DFT results

When an In atom (bonded to 5 O; to 4 O without the defect; 3.75 Å from the defect) at an O vacancy holding one H (charge -1; as H on metal; the missing O was bonded to 1 In, 1 Ga and 1 Zn; nearest metals Zn at 1.6 Å, Ga at 2.1 Å, In at 2.7 Å, In at 3.6 Å and In at 3.7 Å) in low-density amorphous InGaZnO4 (5.24 g/cm³) is calculated with HSE06 on r²SCAN geometries (remark: such values missed their lab check, which had only other elements; a learned potential made the glass; metals trap two of the electrons, and in HSE06 such forms are almost never as stable as charge +1; includes a lasting rearrangement of the glass), the ¹¹⁵In quadrupolar coupling constant C_Q is -167 MHz. When the etch step (*O)3Si(OH) + HF(g) + NH3(g) → (*O)2SiF(OH) + *OH + NH3(g) (HF breaking the Si-O back bond, with NH3 as the proton's relay) on α-quartz SiO2(10-10) with 7.6 vicinal silanols per nm² (simulation cell of 1.31 nm²) is calculated with r²SCAN+rVV10 (remark: not checked against measurements), the E(slab with both reactants co-adsorbed) − E(slab) − ΣE(isolated molecules) is -1.41 eV, the reaction energy from separated reactants to separated products is 0.29 eV, the reaction energy ΔE at the most favourable site found (isolated reactants to isolated products) is -0.46 eV and the reaction energy before product desorption (relative to isolated reactants) is -0.27 eV.